Calculated properties

- ZrCa2O4 (Pbam), (100)-oriented surface, 14.2 Å film: r²SCAN+D3(BJ)-ATM electron affinity 2.89 eV
- Na5Cl4Br (C2/m), (110) surface, 15.1 Å film: DFT-HSE06 electron affinity 1.71 eV
- ZnO (I4cm), (110)-oriented surface, 13.5 Å film: r²SCAN+rVV10 electron affinity 4.51 eV; vs observed: ZnO (P63mc): electron affinity 4.35 eV (approximate)
- In3Al2As4Sb (Imm2), (010) surface, 8.5 Å film: r²SCAN+D3(BJ) electron affinity 3.95 eV
- ordered PtS0.5Se1.5 (P21/m), atomically thin sheet, 1 layer: DFT (LDA) electron affinity 4.59 eV
- AgSbSe (Pnma), (010)-oriented surface, 4.3 Å film: DFT (LDA) electron affinity 4.70 eV
- HfSnPtSe6, sheet: MS1 electron affinity 4.78 eV
- ScKS2 (R-3m), (11-20)-oriented surface, 3.8 Å film: DFT-PBEsol electron affinity 2.62 eV
- OsCs2O2Cl4 (I4/mmm), (100)-oriented surface, 14.4 Å film: r²SCAN+rVV10 electron affinity 4.45 eV
- SrCsBr3 (R-3), (10-11)-oriented surface, 13.4 Å film: DFT-r2SCAN electron affinity 1.48 eV
- LiO2Cl (P42/ncm), sheet, 3 layers: HSE12s electron affinity 1.14 eV
- Ge2SnF8, neutral Sn on the Ge site in a sheet, 33-atom cell: DFT-r2SCAN (remark: doubtful) electron affinity 3.06 eV
- Sr3As2 (Immm), (010) surface, 11.9 Å film: DFT-HSE06 electron affinity 2.56 eV
- SrHN (Cmcm), (001)-oriented surface, 16.3 Å film: DFT-r2SCAN electron affinity 1.07 eV
- SnRbCl3 (P21/m), (100)-oriented surface, 22.0 Å film: PBEsol+D3 electron affinity 2.43 eV
- MoO2Cl2 (Cc), atomically thin sheet, 1 layer: DFT (LDA) electron affinity 5.80 eV
- Sr2GeO4 (P21/m), (010)-oriented surface, 14.6 Å film: AM05 electron affinity 1.99 eV
- ZrP2O6F2, neutral F vacancy defect in a sheet, 33-atom cell: HISS (remark: doubtful) electron affinity 3.70 eV
- In2ScN3 (Immm), (010)-oriented surface, 9.3 Å film: DFT-PBEsol electron affinity 3.52 eV
- TaO2I (Cmcm), atomically thin sheet, 1 layer: HSE06+D3 electron affinity 4.58 eV
- Mo3S5Te, atomically thin sheet: DFT-HSE06 (remark: doubtful) electron affinity 3.50 eV
- SnGe4SSe4 (R3m), (11-20) surface, 5.9 Å film: HISS electron affinity 4.11 eV
- As2O3, atomically thin sheet: DFT (LDA) electron affinity 2.51 eV
- OsK2Cs2O4 (C2/m), (010)-oriented surface, 9.6 Å film: HISS electron affinity 1.97 eV
- ordered Sn0.2Ge0.8Se0.4Te0.6 (R3m), (11-20)-oriented surface, 6.2 Å film: DFT-HSE06 (remark: doubtful: the cell's symmetry or starting geometry may have kept it from a lower structure) electron affinity 4.14 eV
- Ga4In4Mg (I4/mmm), (001)-oriented surface, 4.7 Å film: DFT-HSE06 (remark: doubtful) electron affinity 4.06 eV
- ZnCd2S2Te (P3m1), (11-20)-oriented surface, 6.2 Å film: DFT-r2SCAN electron affinity 3.79 eV
- ordered InAs0.2Sb0.8 (Cm), (010)-oriented surface, 9.1 Å film: DFT (LDA) electron affinity 3.95 eV
- CdCu2GeSe4 (Pmn21), (010)-oriented surface, 13.7 Å film: DFT (LDA) electron affinity 4.76 eV
- GaAlSe3 (Cmc21), sheet, 1 layer: rVV10 electron affinity 4.31 eV
- GaCaLiN2 (P21/c), (010)-oriented surface, 6.9 Å film: DFT-HSE06 electron affinity 1.86 eV
- HfZrSnS6, sheet: DFT-HSE06 electron affinity 5.67 eV